DFT results

According to HSE06, orthorhombic Ge3P4 (Pnma) has a volume of 27.2 Å³/atom.

According to r²SCAN, for the best-conducting or the mean polarisation, tetragonal HoCuAsO (P4/nmm) has an energy of the lowest plasmon for the best-conducting or the mean polarisation of 1.86 eV.